DFT results

With DFT (r2SCAN), we obtain for the Cu$_{3}$Ta$_{4}$O$_{12}$(11$\bar{2}$3) surface in R3c a surface energy of 1.14 J/m². With DFT (r2SCAN), we obtain for the Zn$_{4}$Ti$_{3}$Ge$_{3}$O$_{16}$(1$\bar{1}$0) surface in P$\bar{1}$ a surface energy of 1.06 J/m². With DFT-PBEsol, we obtain for the (001) surface of K2ReO3 in Immm a surface energy of 0.20 J/m². With DFT (r2SCAN), we obtain for the (001) surface of CsSc2ThTe2 in P4/mmm a surface energy of 0.20 J/m². With r2SCAN+rVV10, we obtain for the CuCdZnTe$_{3}$(710) surface in C2/m a surface energy of 0.32 J/m². Calculations on the (NH$_{4}$)$_{3}$NaSn$_{4}$F$_{12}$(100) surface in P1 with DFT (r2SCAN) yield a surface energy of 0.18 J/m². Calculations on the Ba$_{2}$PdH$_{4}$(10$\bar{1}$) surface in P1 with r2SCAN+rVV10 (remark: perhaps lowered by a distortion) yield a surface energy of 0.63 J/m². Calculations on the Fe$_{9}$Co$_{2}$Cu(110) surface in P4/mmm with DFT (r2SCAN) yield a surface energy of 2.47 J/m².